Computed values

crystal & symmetry & case & method & ⟨dNN⟩ [Å] & geometric slab thickness excluding atomic radii [Å] & separation of the closest pair of atoms [Å] \\
\hline
SrPtTeO₆ & P312, no. 149 & (112̄0) surface, 5.2-Å-thick slab & HSE06 & 1.892 & 4.796 & 1.784 \\